Compound  Symmetry  System  Theory  Remark  Result  measured
orthorhombic Ti₂Nb₂CN₃  Amm2  -  optB88-vdW  doubtful: it includes the strain energy of another functional's geometry  formation energy -1.15 eV per atom  -
K5AuI2Br2  Cm  -  PET-OMAD-S (machine-learned potential)  -  bulk modulus 14 GPa  -
tetragonal CaHgF₄  P4/mmm  -  PET-OMAD-S (machine-learned potential)  -  bulk modulus 88 GPa  -
RuPtNiSi3  R3m  -  r2SCAN  -  density 8.263 g/cm³; mean distance to the nearest neighbour 2.329 Å; lattice constant a 3.610 Å; lattice constant c 23.45 Å; mean distance from the Ru site to its 8 nearest neighbours 2.605 Å  -
LaNiRuSn2  I-4m2  -  HSE12s  without LO-TO splitting  highest zone-center phonon 249 cm⁻¹  -
monoclinic CuPdIn  C2/m  -  r2SCAN  -  formation energy -0.29 eV per atom  -
bismite (Bi₂O₃)  -  at 15 GPa  DD-RSH-CAM  -  calculated band gap 3.11 eV  Bi2O3 (α, monoclinic, P21/c) at ambient pressure: band gap 2.8 eV
orthorhombic HfGa₃  Fmmm  -  rMS-RPBEl  -  density of states within about 0.4 eV of the Fermi level 0.285 states/eV per atom  -
tetragonal MnFeSe₂  P4̄m2  -  N12-SX  -  magnetic moment 1.10 μB per atom  -
rhombohedral BaBi₂Te₄  R3̄m  -  LDA  without LO-TO splitting  highest zone-center phonon 146 cm⁻¹  -
rhombohedral B₅P₃AsSb  R3m  -  MS1  doubtful: it includes the strain energy of another functional's geometry  formation energy -0.16 eV per atom  -
cubic AgAlC₄N₄  P4̄3m  -  DD-RSH-CAM  -  calculated band gap 8.89 eV  -